First-principles data

| formula | symmetry | case | functional | remark | result | measured |
|---|---|---|---|---|---|---|
| HfWO4 | P4/mmm | uniaxial [001] strain of +1.5% | WC | - | mean density of states in a window of roughly ±0.2 eV centred on E_F 0.773 states/eV per atom | - |
| Pb5SSeTe3 | I4mm | - | BLYP | - | average volume per atom 37 Å³/atom | - |
| Sn2PbSeTe2 | P3m1 | - | LDA | doubtful: the gap is so narrow that the bands may be crossed or inverted | calculated energy gap 0.1 eV | - |
| Ta3WN4 | Imm2 | (010) biaxial strain, ε = +2% | r²SCAN | - | calculated energy gap 0.0 eV | - |
| TiTaWSi6 | P2 | +3% uniaxial strain along [001] | r²SCAN | - | longest W–X distance (X = first-shell neighbor) 2.831 angstrom; ⟨ε_⊥⟩ -0.386 % | - |
| Mo3S5Te | - | sheet | GGA-PBEsol | - | lattice parameter a 5.521 angstrom; avg. NN distance r_NN 2.425 angstrom; thickness between the outermost atoms 3.499 angstrom; shortest bond length from Te to its first coordination sphere 2.698 angstrom; longest Te–X distance (X = first-shell neighbor) 2.698 angstrom | - |
| A15 Mo3Os | Pm-3n | - | GGA-PBE | - | calculated energy gap 0.0 eV | band gap = 0 eV (A15, a metal, no gap) |
| TaSi2C3 | P3m1 | - | optB88-vdW | - | mean density of states in a window of roughly ±0.2 eV centred on E_F 0.321 states/eV per atom | - |